C15 Al₂Ca, geometry optimized at the r²SCAN level
functional: HSE06 + Boltzmann transport with a constant mean free path
remark: the same calculation in r2SCAN missed its lab check
apparent carrier conc. n_Hall at 295 K (from magnitude of avg. RH): 2.06 ×10²² cm⁻³
carrier Hall mobility normalised to a mean free path of 1 nm at 295 K: 2.64 cm2/V·s

SiHOH* dissociation to SiOH* + H* at the (110) surface of tungsten
functional: rev-vdW-DF2
remark: this method missed its lab check
intrinsic activation energy of the surface step, from the adsorbed reactant: 0.04 eV

gaseous BFI2, name: fluorodiiodoborane
functional: ωB97X-D3(BJ)
harmonic wavenumber of normal mode 1 of 6 in order of increasing frequency: 117 cm⁻¹
harmonic wavenumber of normal mode 2 of 6 in order of increasing frequency: 268 cm⁻¹
harmonic wavenumber of normal mode 3 of 6 in order of increasing frequency: 354 cm⁻¹
harmonic wavenumber of normal mode 4 of 6 in order of increasing frequency: 421 cm⁻¹
harmonic wavenumber of normal mode 5 of 6 in order of increasing frequency: 798 cm⁻¹
harmonic wavenumber of normal mode 6 of 6 in order of increasing frequency: 1314 cm⁻¹

gas-phase reaction ScCl2(OtBu) → ScCl2 + OtBu
functional: PBE0-D3(BJ)
remark: not checked against measurements
bond strength as the dissociation enthalpy at T = 298 K: 480.6 kJ mol⁻¹
ΔrS(298 K, 1 bar): 159 J/(mol K)

gaseous [Be(OEt)2]2
functional: PBE0-D3(BJ)
molecular dipole moment: 0.32 D
HOMO energy level: -7.30 eV
calculated H-L gap: 7.04 eV
E_ZPVE: 762.0 kJ mol⁻¹
standard molar entropy at 298 K: 584 J/(mol K)
harmonic wavenumber of the strongest infrared band: 1276 cm⁻¹

indium gallium oxide (amorphous, 2 In per 1 Ga), Ga atom (bonded to 4 O at 1.81 to 1.91 Å) (the lower in coupling of 2 such), defect-free, melt-quenched sample 1
functional: r2SCAN with semicore states
remark: such values missed their lab check; a learned potential made the glass
⁷¹Ga C_Q: 21.5 MHz

gaseous CF2CFCF2, name: pentafluoroallyl radical
functional: ωB97M-V//ωB97X-D3(BJ)
C 2p character of the vertically ionized orbital: 70 %
F 2p character of the vertically ionized orbital: 24 %
vacated-MO fraction outside the free atoms' occupied AO shells (vertical ionization): 5 %
root-mean-square (RMS) radius of the orbital from which the electron is removed in vertical ionization: 1.7 Å

GaN(101̄0) passivated with a single OH on every outermost Ga and a single H on every outermost N, etch step *Ga + *OH + HF(g) + HF(g) → *Ga-F + HF(g) + H2O(g) (HF turning OH into H2O, with a second HF as the proton's relay), in-plane cell area of 0.99 nm²
functional: transition-state theory on RPBE//r2SCAN+rVV10
remark: not checked against measurements; a higher saddle may lie on the way; the products lie above the transition state; the saddle covers only a later part of the step
barrier-crossing rate constant from the first point on the reaction path at 25 °C, expressed as log10(k/s⁻¹): 7.0
barrier-crossing rate constant from the first point on the reaction path at 250 °C, expressed as log10(k/s⁻¹): 9.2
barrier-crossing rate constant from the first point on the reaction path at 600 °C, expressed as log10(k/s⁻¹): 10.3